Calculated properties

We ran DFT-r2SCAN on the (101) surface of Mn2Al (I4/mmm) (10.5 Å film) (remark: doubtful) and found that its mean nearest-neighbour (NN) spacing is 2.334 Å, its film thickness t from the outermost nuclear positions is 9.258 Å and its shortest interatomic contact is 2.147 Å.
We ran DFT-r2SCAN on Sb substituting for S (site 3 of 4) in Zn8S4Se3Te (P3m1) (1 in 12) (remark: doubtful: the moment doesn't fit the electron count, so bands are partly filled on this k-mesh) and found that its net spin magnetisation per cell is 0.750 μB and its largest on-site spin moment is 0.177 μB.
When Ag2BaGa2Mg2 (11-20) (R-3m) (thickness t = 11.3 Å) is calculated with DFT-r2SCAN (remark: doubtful), the density of states N(E) averaged over approximately E_F ± 0.2 eV is 0.539 states/eV per atom.
When a neutral Pt vacancy (next to 4 Ag and 8 Pt) in Ag5Pt3 (P4/mmm) (supercell of 32 atoms, under platinum-rich conditions) is calculated with TM (remark: doubtful: it includes the strain energy of another functional's geometry), the defect formation enthalpy ΔH_f is 1.42 eV.
We ran DFT-PBEsol on In substituting for Au in AuAg3 (I4/mmm) (1 in 8) (remark: doubtful) and found that its ΔE_sub is -0.18 eV.
When a neutral La self-interstitial in CaLa2Zn (P4/mmm) (periodic cell with 32 atoms) is calculated with DFT-HSE06, the density of states N(E) averaged over approximately E_F ± 0.4 eV is 0.856 states/eV per atom.
When a freestanding sheet of ordered MoS1.5Te0.5 (Pmc21) (2 layers thick) is calculated with TASK (remark: doubtful), the ionization potential (IP) is 6.05 eV.
When Se replacing Te (6-fold site) in a sheet of gadolinium tritelluride (substitution level 1/24) is calculated with HISS (remark: doubtful), the spin polarization near E_F is 2.64 %.
We ran r2SCAN+SOC on a neutral Se-on-Te antisite defect (site 3 of 4) in Ge7SSe2Te4 (Cm) (42-atom cell, μ_i = μ_i(pure element)) (remark: doubtful: it includes the strain energy of another functional's geometry) and found that its defect formation enthalpy ΔH_f is -0.27 eV.
When Ba3Pd2Zn4 (C2/m) is calculated with DFT-PBEsol, the bulk modulus is 41 GPa.
When CuNb2Zn3 (P63/mmc) is calculated with MACE-MPA-0 (machine-learned potential), the shear modulus (VRH average) is 62.43 GPa, the Hill-averaged Young's modulus is 163.3 GPa, the elastic stiffness coefficient c11 is 217.2 GPa, the elastic stiffness coefficient c12 is 104.4 GPa, the elastic stiffness coefficient c13 is 102.3 GPa and the elastic stiffness coefficient c33 is 222.6 GPa.
When As2AuCuK4 (C2/m) is calculated with MACE-MPA-0 (machine-learned potential), the bulk modulus is 22 GPa.
We ran PET-OMat-S (machine-learned potential) on ordered Si0.625Ge0.375N2 (P-1) and found that its shear modulus (VRH average) is 292.7 GPa, its Hill-averaged Young's modulus is 654.4 GPa, its maximum zone-centre vibrational frequency of the computational cell is 1011 cm⁻¹, its SiN2–GeN2 mixing energy (Pa-3 endmembers as reference) is 23.01 meV/atom, its Voigt-Reuss-Hill Poisson ratio ν_VRH is 0.118 and its isotropic aggregate V_P is 11.56 km s⁻¹.
When a neutral Cu-on-La antisite defect in Cu2GaLaSn (P4/nmm) (periodic cell with 30 atoms) is calculated with DFT-r2SCAN, the density of states N(E) averaged over approximately E_F ± 0.4 eV is 0.418 states/eV per atom.
When AgCuF3 (Pnma) is calculated with DFT-PBEsol, the a-axis lattice constant is 5.543 Å, the cell parameter along the b axis is 7.886 Å, the c-axis length is 5.523 Å, the density ρ is 6.284 g/cc, the mean nearest-neighbour (NN) spacing is 2.085 Å and the shortest interatomic contact is 2.003 Å.
We ran DFT-r2SCAN on a neutral S vacancy in nickel sulphate (Cmcm) (periodic cell with 48 atoms) (remark: not the ground state) and found that its largest on-site spin moment is 1.745 μB.
When Cl6CsV (110) (F-43m) (thickness t = 10.6 Å) is calculated with DFT (LDA), the calculated VBM–CBM gap is 0.81 eV.
When Rh substituting for Pt in PtN2 (Pa-3) (1 in 16) is calculated with r2SCAN+rVV10 (remark: doubtful), the ΔE_sub is -0.11 eV.
When InO14Sc3Si4 (R-3m) is calculated with rSCAN, the volume is 9.2 Å3/atom.
When the (10-10) surface of La3Ir2PtSn3 (P-62m) (6.5 Å film) is calculated with v2-sregTM, the workfunction is 2.63 eV.
We ran DFT-r2SCAN on a neutral Ag-on-Mg antisite defect in Ag2MgS4Si (I-42m) (periodic cell with 32 atoms) and found that its calculated widest band gap in the vicinity of the Fermi level is 1.817 eV and its calculated HOMO-LUMO energy gap ΔE_HL is 0.000 eV.
We ran DFT-r2SCAN on CrCu2Pt9 (P4/mmm) and found that its density of states N(E) averaged over approximately E_F ± 0.4 eV is 0.927 states/eV per atom, its spin polarization near E_F is 16.54 % and its largest on-site spin moment is 3.136 μB.
When Ni replacing Ga in CGaTa2 MAX phase (P63/mmc) (substitution level 1/8) is calculated with r2SCAN+rVV10, the density of states N(E) averaged over approximately E_F ± 0.4 eV is 0.365 states/eV per atom.
We ran SG4 on a neutral Ca vacancy in CaLa2OSn (P4/mmm) (periodic cell with 30 atoms) and found that its density of states N(E) averaged over approximately E_F ± 0.4 eV is 0.712 states/eV per atom.
We ran r2SCAN+SOC on LaScRhSi2 (I-4m2) and found that its density of states N(E) averaged over approximately E_F ± 0.4 eV is 0.415 states/eV per atom.
When W replacing Ti (13-fold site) in FeIn2Ti6 (P-62m) (substitution level 1/18) is calculated with r2SCAN-L (remark: doubtful: it includes the strain energy of another functional's geometry), the ΔE_sub is 1.02 eV.
We ran DFT (LDA) on As replacing P (site 1 of 3) in Ca2Ir3P4Rh (C222) (substitution level 1/12) and found that its density of states N(E) averaged over approximately E_F ± 0.4 eV is 0.458 states/eV per atom.
When Pb replacing Ge in BeCdGeO4 (I-4) (substitution level 1/5) is calculated with optPBE-vdW (remark: doubtful: it includes the strain energy of another functional's geometry), the ΔE_sub is 3.60 eV.
We ran DFT-HSE06 on Lu substituting for Y (3-fold site) in Y3InN2 (P63/mmc) (1 in 18) and found that its ΔE_sub is -0.04 eV.
We ran r2SCAN+D3(BJ) on AlCuIrRu (110) (P4mm) (thickness t = 4.0 Å) and found that its workfunction is 4.91 eV.
When Cd4HgS4Te (Cm) is calculated with DFT-r2SCAN, the volume is 27.2 Å3/atom.
We ran DFT-r2SCAN on ordered Hf1.75Ti0.25TaFe (C2/m) and found that its total magnetic moment per atom is 0.22 μB per atom.